{"formula": "Mg6S5Se", "sg": "P-3m1", "xc": "r2SCAN", "calculated E_gap [eV]": 2.67}
{"formula": "zinc metagermanate ilmenite", "case": "ε_biax = -1.2% in the (0001) plane", "xc": "r2SCAN", "strain-induced change in total energy [meV per atom]": 4.279, "average in-plane normal stress (+ tensile, − compressive) [GPa]": -5.865}